a-InGaZnO4 (cooling rate 270 K/ps), O atom (of a hydroxyl; neighbours Ga at 1.86 Å (which has 4 O), In at 2.20 Å (5 O); H at 0.967 Å; 0.97 Å from the defect) at interstitial H (charge -1; as a hydroxyl; nearest metals Ga at 2.5 Å, In at 2.7 Å, Zn at 3.0 Å, In at 3.4 Å and In at 3.5 Å) by LAK on r2SCAN geometries (remark: such values missed their lab check; a learned potential made the glass; it may ionize in a larger cell; metals trap two of the electrons, and in HSE06 such forms are almost never as stable as charge +1; the sign means little, as η is near 1) -> NQCC C_Q for ¹⁷O -7.05 MHz, η_Q 0.93